HSE run on TiHfMgSrO6 in Pmmm finished: calculated VBM–CBM gap = 3.6 eV